First-principles data

| formula | symmetry | theory | computed direct bandgap E$_{g}$,dir (G0W0 with SOC) [eV] | computed energy difference between the lowest direct and fundamental quasiparticle gaps (G₀W₀ including spin–orbit coupling) [eV] |
|---|---|---|---|---|
| ordered MgSn$_{0.5}$Si$_{0.5}$N$_{2}$ | I$\bar{4}$2m | G0W0 from r2SCAN (with r2SCAN's spin-orbit coupling added) | 3.62 | 0.53 |
| Tl2BaTe2 | R-3m | G0W0 from r2SCAN (with r2SCAN's spin-orbit coupling added) | 1.99 | 0.00 |
| CNAS (Al$_{3}$Ca$_{3}$NbO$_{14}$Si$_{2}$) | - | G0W0 from r2SCAN (with r2SCAN's spin-orbit coupling added) | 6.77 | 0.00 |
| half-Heusler AsIrZr | - | G0W0 from r2SCAN (with r2SCAN's spin-orbit coupling added) | 0.65 | 0.00 |
| Pb2Ti3O8 | C2/m | G0W0 from r2SCAN (with r2SCAN's spin-orbit coupling added) | 3.35 | 0.21 |
| TlLaS2 | R-3m | G0W0 from r2SCAN (with r2SCAN's spin-orbit coupling added) | 3.28 | 0.35 |
| O$_{2}$Zn | Pa$\bar{3}$ | G0W0 from r2SCAN (with r2SCAN's spin-orbit coupling added) | 5.28 | 0.17 |
| HgIn2Te2 | R-3m | G0W0 from r2SCAN (with r2SCAN's spin-orbit coupling added) | 1.33 | 0.55 |